Crystal	Symmetry	System	Method	Remark	Work function Φ [eV]	observed
InPd$_2$Ti$_2$	P4/mbm	(100) slab, 11.0 Å thick film	HSE06	-	3.8	-
Ti$_5$Ge	Cmmm	(100) slab, 7.8 Å thick film	r²SCAN+SOC	-	3.9	-
Ta$_2$ZrN	P4/nmm	(100) slab, 9.9 Å thick film	r²SCAN+SOC	-	3.5	-
L12 Rh$_3$Nb	-	(111) slab, 4.4 Å thick film	PBEsol	-	4.9	-
W$_5$Nb$_4$	I4/mmm	(100) slab, 14.4 Å thick film	LDA	-	3.6	-
GaTi$_3$	Pm$\bar{3}$m	(111) slab, 11.5 Å thick film	SG4	-	4.2	-
Ag$_2$Ca$_3$Ge$_4$	C2/m	(010) slab, 6.5 Å thick film	LDA	-	4.0	-
Ca3Mg4	P63/m	(0001) surface, 8.2 Å film	rMS-RPBEl	-	3.2	-
Ag$_3$SiTe$_4$	Pmn2$_1$	(010) slab, 7.6 Å thick film	LDA	-	5.3	-
MoTaHf$_2$Si$_2$	Pmn2$_1$	(100) slab, 5.3 Å thick film	r2SCAN	-	3.9	-
VHfGe	P4/nmm	(100) slab, 7.3 Å thick film	HSE06	-	4.2	-
Zn$_2$CuRh$_3$	Cmmm	(010) slab, 12.6 Å thick film	PBEsol	-	5.0	-
CoAu5	P4/mmm	(101) surface, 11.1 Å film	r2SCAN	-	5.1	-
PtCa$_2$As$_2$	-	(001) thin film, film thickness ~10 Å, plane indexed on the ordered lattice, P replacing the outermost As atoms	SG4	-	4.0	-
Fe$_3$Mn	P4/mmm	(110) slab, 7.8 Å thick film	PBEsol	-	5.0	-
Ni$_5$ZrSc$_4$	P4/mmm	(110) slab, 8.8 Å thick film	PBEsol	-	3.5	-
WNbS$_2$Te$_2$	-	Se at the S position (next to 2 Nb and 1 W) in a sheet, substitution level 1/12	BEEF-vdW	doubtful: the cells may differ in a second way, such as a distortion that only some of them made, so their differences needn't come from the stated change	5.2	-
Ni$_3$Pt$_3$Mo	P6$_3$/m	(0001) slab, 6.4 Å thick film	vdW-DF2	-	5.6	-
Ru$_6$Ti$_5$As	Immm	(001) slab, 6.4 Å thick film	BEEF-vdW	-	4.8	-
CoCuSn4	P4/mmm	(101) surface, 10.8 Å film	HSE12s	doubtful: the cells may be in different spin or electronic states, so their differences needn't come from the stated change	4.5	-
ruthenium dioxide	P4$_2$/mnm	(100) slab, 6.7 Å thick film	PBEsol	-	5.7	RuO2 (tetragonal, P42/mnm): work function 5.2 eV
RhCu5	Cmmm	(100) surface, 5.5 Å film	HSE06	-	4.7	-
SnZrSe$_4$	P2/m	free-standing 2D crystal, 1-layer-thick film	r²SCAN+D3(BJ)	doubtful	6.2	-
PtRh$_4$Ti$_5$	P4/mmm	(110) slab, 6.1 Å thick film	PBEsol	-	4.4	-
V3SiC	Cmcm	(110) surface, 5.8 Å film	HSE06	-	3.6	-
NiCoMnSe$_3$	P2$_1$/m	free-standing 2D crystal, N = 2 layers	SOGGA	doubtful	4.8	-
PdRu$_4$Si$_5$	P4/mmm	(110) slab, 8.3 Å thick film	HISS	-	5.1	-
SrAgCu	-	(11-20) film, about 11 Å thick, with Pd for the outermost Ag	BLYP	-	2.5	-
Ba4Sr3Ca2	C2/m	(010) surface, 10.0 Å film	optB88-vdW	-	2.7	-
InSb2Te4	-	neutral In vacancy in a sheet, 28-atom cell	WC	-	4.5	-
Cu$_3$NiCo	-	(11$\bar{2}$0) thin film, thickness ≈ 7 Å, Ru substituted for the outermost Co	r2SCAN	doubtful	4.4	-
NaCl-type indium arsenide	-	(110) slab, 12.0 Å thick film	PBEsol	-	4.7	InAs (F-43m): work function 4.9 eV (single crystal, (110) face, n-type)